{"compound": "two-dimensional CuInP2S6 monolayer of the CuInP2S6 type", "system": "ε_biaxial = +2%, optimized from a polar input structure, P along +z", "method": "DFT (LDA)", "remark": "the same calculation in r2SCAN+rVV10 missed its lab check", "height of the mobile cation above the layer's middle [Å]": 1.356}